First-principles data

| crystal | space group | theory | computed VBM–CBM gap [eV] |
|---|---|---|---|
| (O$_2$)Zn$_2$F$_5$ | Cmmm, No. 65 | hybrid DFT (HSE06) | 0.69 |